Computed values

We ran DFT (r2SCAN) on orthorhombic magnesium zinc oxide MgZnO2 (space group Cmmm) ((001) biaxial strain, ε = -0.5%) and found that its energy relative to the unstrained cell is 0.310 meV/atom and its mean in-plane stress, positive in tension is -0.685 GPa. As measured, unstrained BaO (NaCl type, Fm-3m) has a smallest direct gap of 3.98 eV (single crystal, 2 K, direct gap at X point). When NaCl-type barium oxide ((001) biaxial strain, ε = -2.4%) is calculated with DFT-LDA, the computed smallest direct gap is 1.460 eV. When AgIn2SnBi (space group P3m1) is calculated with HISS, the density of states within about 0.2 eV of the Fermi level is 0.386 states/eV per atom. We ran DFT-LDA on rhombohedral Sr-Ca compound Sr2Ca (space group R-3m) and found that its density of states within about 0.2 eV of the Fermi level is 1.481 states/eV per atom and its mean Fermi velocity is 2.549 10⁵ m/s. We ran hybrid DFT (HSE06) on tetragonal Ca-Mg-In compound CaMgIn (space group I4/mmm) and found that its density of states within about 0.2 eV of the Fermi level is 0.614 states/eV per atom. When NaGaIn2I6 (space group R-3) is calculated with DFT (r2SCAN), the volume is 39.6 Å³/atom. When monoclinic AgBS2 (space group P2_1) is calculated with DFT (PBEsol), the transverse speed of sound in a polycrystal is 2.191 km/s and the elastic Debye temperature is 279.2 K. When cubic Nb-Rh compound Nb3Rh (space group Pm-3n) is calculated with hybrid DFT (HSE06) (remark: doubtful: it includes the strain energy of another functional's geometry), the formation energy is -0.41 eV/atom. We ran hybrid DFT (HSE06) on CsAu3Te2 (space group P-3m1) and found that its computed smallest direct gap is 3.315 eV. We ran hybrid DFT (HSE06) on tetragonal BaRu2BGe2 (space group P4/mmm) and found that its computed band gap is 0.00 eV. When trigonal Cd6Se5Te (space group P3m1) is calculated with HSE12, the computed band gap is 1.18 eV. When tetragonal calcium gold palladium germanide CaAuPdGe2 (space group I-4m2) is calculated with r2SCAN+rVV10, the formation energy is -0.59 eV/atom.